Task: estimate the GGA-PBEsol result for Nb on the Ta site in tantalum palladium telluride Ta2Pd9Te in P4/mmm (1-in-4 replacement).
Answer: density of electronic states g(E) within roughly 0.4 eV on either side of the Fermi level 0.524 states/eV per atom

Q: What does GGA-PBEsol give for As on the P site in Y2PTe in R-3m (7.69% As substitution)?
A: The density of electronic states g(E) within roughly 0.4 eV on either side of the Fermi level is 0.345 states/eV per atom.

Q: What does DFT-LDA give for a neutral Mg vacancy (11-fold site) in Mg5Sn2 in C2/c (28-atom cell)?
A: The density of electronic states g(E) within roughly 0.4 eV on either side of the Fermi level is 0.335 states/eV per atom.

Q: What does HSEsol give for P on the Sn site (site 1 of 2) in ordered Sn0.2Ge0.6Si0.2 in R3m (1-in-6 replacement)?
A: The density of electronic states g(E) within roughly 0.4 eV on either side of the Fermi level is 0.147 states/eV per atom.

Q: What does r²SCAN give for In substituting for Ti in B2 TiCo in Pm-3m (1 in 16)?
A: The density of electronic states g(E) within roughly 0.4 eV on either side of the Fermi level is 0.557 states/eV per atom, the degree of spin polarisation around E_F is 67.83 %, the net spin magnetic moment per cell is 14.11 μB and the maximum spin magnetic moment on a single atom is 1.429 μB.

Q: What does SOGGA give for Zr on the Yb site in intermetallic YbPdTl in P31m (1-in-9 replacement) (remark: doubtful)?
A: The density of electronic states g(E) within roughly 0.4 eV on either side of the Fermi level is 0.486 states/eV per atom.

Task: estimate the HISS result for a neutral Al vacancy (14-fold site) in intermetallic ZrCu4Al8 in Immm (26-atom supercell).
Answer: density of electronic states g(E) within roughly 0.4 eV on either side of the Fermi level 0.226 states/eV per atom

Task: estimate the MS-B86bl result for a neutral H interstitial defect in zirconium niobium molybdenum sulfide ZrNb2MoS8 in Imm2 (24-atom supercell).
Answer: density of electronic states g(E) within roughly 0.4 eV on either side of the Fermi level 0.507 states/eV per atom and degree of spin polarisation around E_F -1.05 %

Task: estimate the HSE result for a neutral Ir vacancy (site 1 of 2) in intermetallic RuIr2Co in I-4m2 (32-atom supercell).
Answer: density of electronic states g(E) within roughly 0.4 eV on either side of the Fermi level 0.595 states/eV per atom, degree of spin polarisation around E_F -8.94 %, net spin magnetic moment per cell 29.49 μB and maximum spin magnetic moment on a single atom 2.295 μB

Task: estimate the r2SCAN+SOC result for a neutral Te vacancy in Ti2Te in I4/mmm (27-atom cell).
Answer: density of electronic states g(E) within roughly 0.4 eV on either side of the Fermi level 1.013 states/eV per atom

Q: What does optPBE-vdW give for a neutral H interstitial defect in intermetallic Fe4CoPd2Ni in P4/mmm (32-atom supercell)?
A: The density of electronic states g(E) within roughly 0.4 eV on either side of the Fermi level is 0.933 states/eV per atom, the degree of spin polarisation around E_F is -39.73 %, the net spin magnetic moment per cell is 53.23 μB and the maximum spin magnetic moment on a single atom is 2.684 μB.

Q: What does GGA-PBEsol give for intermetallic MnPd2Ga in P4/mmm?
A: The density of electronic states g(E) within roughly 0.4 eV on either side of the Fermi level is 0.514 states/eV per atom, the degree of spin polarisation around E_F is -59.71 % and the maximum spin magnetic moment on a single atom is 3.849 μB.

Task: estimate the GGA-PBEsol result for Pd on the Pt site (9-fold site) in hafnium platinum nickel silicide HfPt2NiSi4 in Pm (1-in-8 replacement).
Answer: density of electronic states g(E) within roughly 0.4 eV on either side of the Fermi level 0.353 states/eV per atom

Q: What does r²SCAN give for Pb on the Pd site in cubic antiperovskite Cu3PdN (1-in-8 replacement)?
A: The density of electronic states g(E) within roughly 0.4 eV on either side of the Fermi level is 0.187 states/eV per atom.

Task: estimate the GGA-PBEsol result for As on the P site in strontium copper phosphide SrCuP in P63/mmc (1-in-8 replacement).
Answer: density of electronic states g(E) within roughly 0.4 eV on either side of the Fermi level 0.167 states/eV per atom

Task: estimate the mBEEF result for intermetallic CuPd5AuSn in Amm2.
Answer: density of electronic states g(E) within roughly 0.4 eV on either side of the Fermi level 0.467 states/eV per atom